1. AgSe2O5 [P-1], neutral Se vacancy (site 2 of 2), 32-atom cell: rVV10 total spin moment per cell 0.000 Bohr magnetons, largest local spin magnetic moment μ_spin 0.238 Bohr magnetons
2. orthorhombic Hf3Pt2PdZnIn2(0 1 0) surface [Amm2, orthorhombic], 6.4 Å slab: vdW-DF-cx (remark: doubtful: it includes the strain energy of another functional's geometry) specific surface energy 2.0 J/m2